First-principles data

the gas-phase dissociation MnCp(CO)(PF3)⁺ → MnCp(CO)⁺ + PF3 | ωB97M-V//ωB97X-D3(BJ) (remark: not checked against measurements; a ground state's spin is unsure) | ΔE of dissociation at 0 K 0.36 eV
a 5-atom Ru cluster on α-cristobalite SiO2(101) with 4.9 Cl per nm² | r2SCAN+rVV10 (remark: this method missed its lab check; reactions weren't searched for, so a lower one may exist) | relative energy of the surface-bond-cleaving geometry versus the lowest-lying intact geometry -2.07 eV